crystal; symmetry; system; expt.; theory; remark; result
Pb3Hg2S5; I4/mmm, no. 139; -; -; r2SCAN meta-GGA; -; E_form -0.4 eV atom⁻¹
YMnTiSn2; I-4m2, no. 119; -; -; MACE-MPA-0 (machine-learned potential); -; "Voigt–Reuss–Hill shear modulus 25.35 GPa; E_VRH 67.24 GPa; stiffness matrix element C11 75.90 GPa; stiffness matrix element C12 60.82 GPa; stiffness matrix element C13 47.18 GPa; stiffness matrix element C33 124.9 GPa"
CsGeN; P4/nmm, no. 129; -; -; WC; -; atomic volume 31 Å³/atom
dhcp aluminum; P6_3/mmc, no. 194; -; Al (fcc, Fm-3m): density 2.7 g/cm³; r2SCAN meta-GGA; -; "lattice parameter a 2.818 Å; lattice parameter c 9.262 Å; D_calc 2.813 g/cc; average nearest-neighbor distance 2.818 Å"
TaMo2Si2C5; P3m1, no. 156; -; -; PBEsol+DMFT; -; "maximum PM-phase persistent d-shell moment 0.236 Bohr magnetons; maximum instantaneous local moment of a d shell 1.750 Bohr magnetons; m*/m_band 1.113"
stannite copper cadmium tin sulfide; -; -1% uniaxial deformation along [110]; -; AM05; -; "elastic strain energy 0.529 meV per atom; uniaxial stress (tension positive) -0.782 GPa"
KHgSe; C2/m, no. 12; -; -; GGA-PBEsol; -; softest optical mode frequency at q = 0 (negative if unstable) 45.42 1/cm
Fe2Pd7; P-31m; -; -; GGA-PBEsol; -; magnetization M 1.0 μ_B/atom
CoAg; P4/nmm, no. 129; -; -; HISS; -; "average DOS within approximately ±0.2 eV of the Fermi level 0.322 states/eV per atom; spin polarization P close to the Fermi level -39.28 %; maximum local spin moment 2.059 Bohr magnetons"
Pd6HfGe4; P-6m2, no. 187; fixed Ni6HfGe4 cell; -; r2SCAN meta-GGA; -; "average nearest-neighbor distance 2.345 Å; average first-shell bond length around the Pd site 2.518 Å"
LiCu2InTiSe4; P-42m, no. 111; -; -; r2SCAN meta-GGA; -; electron band mass 0.88 m_e
TaNbWMo; P4/nmm; -; -; r2SCAN meta-GGA; -; atomic volume 17 Å³/atom
Heusler Co2FeSi; -; -; -; DFT-LDA; -; "average DOS within approximately ±0.2 eV of the Fermi level 1.416 states/eV per atom; average Fermi velocity 1.912 10⁵ m/s; spin polarization P close to the Fermi level -71.26 %; Voigt–Reuss–Hill shear modulus 46.31 GPa; E_VRH 131.0 GPa; stiffness matrix element C11 257.9 GPa"
Cs2Ca2H2Cl3F; C2/m, no. 12; -; -; r2SCAN+SOC; -; energy per atom referenced to the Fmmm atomic arrangement -2.420 meV per atom
Rb4KNaAs2; P-6m2, no. 187; -; -; GGA-PBEsol; -; average DOS within approximately ±0.2 eV of the Fermi level 0.411 states/eV per atom
Ti4GaSn; P-6m2, no. 187; -; -; PET-MAD-S 1.6 (machine-learned potential); without LO-TO splitting; highest Γ-point phonon frequency 306 1/cm